First-principles data

## monoclinic Mn2Au4Pd3 (C2/m)
BLYP results
remark: not the ground state
D(E) averaged from about 0.4 eV below to about 0.4 eV above E_F: 0.423 states/eV per atom
spin polarization ratio near the Fermi energy: -31.43 %
maximum spin magnetic moment on a single atom: 3.950 μB

## tetragonal Ta3As (I-4)
r2SCAN+SOC results
D(E) averaged from about 0.4 eV below to about 0.4 eV above E_F: 0.513 states/eV per atom

## tetragonal Sr2Rh3PdGe4 (P-4m2)
rev-vdW-DF2 results
D(E) averaged from about 0.4 eV below to about 0.4 eV above E_F: 0.636 states/eV per atom

## orthorhombic Si2CGe (Pmm2)
GFN1-xTB (tight binding) results
D(E) averaged from about 0.4 eV below to about 0.4 eV above E_F: 0.095 states/eV per atom

## trigonal Nb3V4Sn2 (P-3m1)
DFT-HSE06 results
remark: doubtful: a missing or small moment may come from starting with too little spin, or none
D(E) averaged from about 0.4 eV below to about 0.4 eV above E_F: 0.736 states/eV per atom

## cubic VMnRuCo (F-43m), W incorporated on the Mn sublattice (W_{Mn}), 1 in 8
DFT-r2SCAN results
remark: doubtful
D(E) averaged from about 0.4 eV below to about 0.4 eV above E_F: 0.562 states/eV per atom
spin polarization ratio near the Fermi energy: 49.00 %
maximum spin magnetic moment on a single atom: 3.626 μB

## cubic CoPt3 (Pm-3m), Re incorporated on the Co sublattice (Re_{Co}), 1 in 8
DFT (LDA) results
D(E) averaged from about 0.4 eV below to about 0.4 eV above E_F: 1.383 states/eV per atom
spin polarization ratio near the Fermi energy: -37.71 %
total spin magnetic moment of the cell: 17.85 μB
maximum spin magnetic moment on a single atom: 1.895 μB

## 4Hb-TaSe2 (P63/mmc), Na substituting for Ta (site 2 of 2), 6.25% Na
r2SCAN+D3(BJ) results
remark: doubtful: the cells may differ in a second way, such as a distortion that only some of them made, so their differences needn't come from the stated change
D(E) averaged from about 0.4 eV below to about 0.4 eV above E_F: 0.480 states/eV per atom

## hexagonal BaSr2Ag6 (P6/mmm), Zn incorporated on the Ag sublattice (Zn_{Ag}), 1 in 18
DFT-r2SCAN results
D(E) averaged from about 0.4 eV below to about 0.4 eV above E_F: 0.417 states/eV per atom

## ScCu4Al (F-43m)
DFT (LDA) results
D(E) averaged from about 0.4 eV below to about 0.4 eV above E_F: 0.289 states/eV per atom

## tetragonal Y2AuIn8 (P4/mmm), neutral C interstitial (C_{i}), 33-atom cell
r2SCAN+D3(BJ)-ATM results
D(E) averaged from about 0.4 eV below to about 0.4 eV above E_F: 0.377 states/eV per atom

## orthorhombic YIrGe (Pnma), neutral Ge vacancy (V_{Ge}), 24-atom cell
r2SCAN+SOC results
D(E) averaged from about 0.4 eV below to about 0.4 eV above E_F: 0.467 states/eV per atom